Simulation summary

crystal & functional & remark & dimerisation energy (per dimer, negative if bound) [eV] \\
\hline
gaseous Al(C2H5)3 & ωB97M-V//r2SCAN+rVV10 & only r2SCAN+rVV10 has a lab check's verdict & -1.00 \\
gaseous InI3 & rev-vdW-DF2//r2SCAN+rVV10 & only r2SCAN+rVV10 has a lab check's verdict & -0.93 \\
gaseous Ga(C2H5)3 & r2SCAN+rVV10 & - & -0.43 \\